First-principles data

When V substituting for W (site 1 of 2) in monoclinic WO3 (P21/c) (1 in 8) is calculated with r2SCAN (remark: doubtful: the moment doesn't fit the electron count, so bands are partly filled on this k-mesh), the net μ_spin per cell is 0.554 μB and the largest on-site spin moment is 0.103 μB. When a neutral missing gallium atom (site 2 of 2) in GaSe (P-6m2) (32-atom supercell at -0.75% (0001) epitaxial strain) is calculated with PBE+D3 (remark: doubtful), the net μ_spin per cell is 0.358 μB and the largest on-site spin moment is 0.052 μB.